* hexagonal sodium beryllium arsenide (NaBeAs) in P63/mmc, (11-20)-oriented surface, 3.8 Å film: GGA-PBEsol electron affinity χ 2.66 eV
* cubic NaLiSiH6 (1 1 0) in F-43m, 7.5 Å film: DFT-LDA IP 4.52 eV
* trirutile MgTa2O6, neutral magnesium-site vacancy (VMg), 36-atom cell: GGA-PBEsol average outward displacement of the defect's nearest neighbors 0.093 Å, maximum host-atom displacement 0.137 Å
* Hf2Nb4B2C3 in C2: PET-OMat-S (machine-learned potential) B_0 202 GPa
* TiNiSi2 in Pmm2, In substituting for Si (site 1 of 2), 1 in 16: r²SCAN N(E) within ~0.4 eV of E_F 0.482 states/eV per atom
* trigonal intermetallic RuCu2Al6 (10-10) in P-3m1, 14.1 Å film: r²SCAN (remark: doubtful: it includes the strain energy of another functional's geometry) E_surf 1.65 J/m^2
* rhombohedral nickel tin antimonide (NiSnSb2) in R3m, (11-20)-oriented surface, 6.3 Å film: SevenNet-0 (machine-learned potential) E_surf 0.16 J/m^2
* SnGe in Pmma, neutral Sn-on-Ge antisite, 32-atom cell: GGA-PBEsol N(E) within ~0.4 eV of E_F 0.094 states/eV per atom